DFT results

K3Na(S2O3)2 (P-3m1) was studied in HSE06, where its formation enthalpy equals -1.5 eV/atom.